crystal & case & method & remark & net N growth per cycle (100 °C) [atoms/nm²] & net Ti growth per cycle (100 °C) [atoms/nm²] & net N growth per cycle (200 °C) [atoms/nm²] & net Ti growth per cycle (200 °C) [atoms/nm²] & net N growth per cycle (300 °C) [atoms/nm²] & net Ti growth per cycle (300 °C) [atoms/nm²] \\
\hline
thermal ALD of TiN on N/Ti-terminated TiN(100) from TiCl4, then (CH3)2NNH2 & doses: 10 Pa for 2 s then 100 Pa for 10 s, with 5 s purges & a mean-field microkinetic model on rev-vdW-DF2 (worse than guessing on published processes) & this model missed its lab check; the model lacks some of a nitride's states, so a lack of growth may be false; whether it grows is reversed if a metal atom can join or leave the film with one halogen; no growth of TiN; that may be false, as this functional puts deposition too far uphill & 0.00 & 0.00 & 0.00 & 0.00 & 0.00 & 0.00 \\